Simulation summary

crystal	case	functional	remark	result
a-Al2O3/a-InGa3Zn2O8 interface with a nearby oxygen vacancy	3.2 Å into the amorphous Al2O3 from interface 1, at a site bonded to 4 Al	HSE06	one site in one model; one charge is only metastable; this method missed its lab check	transition level above valence band of amorphous InGa3Zn2O8 (+1/0) 3.90 eV; transition level below conduction band of amorphous InGa3Zn2O8 (+1/0) -1.04 eV; transition level above valence band of amorphous Al2O3 (+1/0) 3.58 eV; transition level below conduction band of amorphous Al2O3 (+1/0) 1.85 eV
a-HfO2/a-InGa3Zn2O8 interface with a nearby oxygen vacancy	1.7 Å into the amorphous InGa3Zn2O8 from interface 2, at a site bonded to 2 Ga + 1 In + 1 Zn	TASK	one site in one model; the glass itself may hold the carrier; a nearby site is lower; a lower state of another sort isn't counted; includes a wider rearrangement of the stack; not converged with the cell's size; a lower structure may be missing; the same calculation in HSE06 missed its lab check	transition level above valence band of amorphous InGa3Zn2O8 (+2/0) 1.93 eV